{"formula": "CaMnSe2", "sg": "I41/amd, no. 141", "xc": "GGA-PBE", "Debye temperature (elastic) [K]": 299.6}
{"formula": "CuPt-ordered Ga0.5Al0.5As", "sg": "R3m, no. 160", "xc": "PET-OMat-S+D3(BJ) (machine-learned potential)", "Debye temperature (elastic) [K]": 348.1}
{"formula": "2H-Si", "xc": "GGA-PBE", "Debye temperature (elastic) [K]": 637.2, "observed": "Si (Fd-3m): Debye temperature 640 K (bulk value)"}
{"formula": "AlAs4B4N", "sg": "R3m, no. 160", "xc": "GFN1-xTB (tight binding)", "Debye temperature (elastic) [K]": 639.6}
{"formula": "InGa2AlO6", "sg": "R3", "xc": "r²SCAN", "Debye temperature (elastic) [K]": 617.7}
{"formula": "fcc Ni", "xc": "GGA-PBEsol", "Debye temperature (elastic) [K]": 519.5, "observed": "Debye temperature 440 K (calorimetric, fit at T near theta/2)"}
{"formula": "delafossite AlAuO2", "sg": "R-3m, no. 166", "xc": "GGA-PBE", "Debye temperature (elastic) [K]": 412.6}
{"formula": "In4GaP3As2", "sg": "R3m", "xc": "PET-MAD-S 1.6 (machine-learned potential)", "Debye temperature (elastic) [K]": 276.4}